1. Au2ScLuO6 in P2/m: rMS-RPBEl (remark: doubtful: it includes the strain energy of another functional's geometry) E_f -1.6 eV per atom
2. SiC3N4 in Pm: RPA@r2SCAN E_f 0.3 eV per atom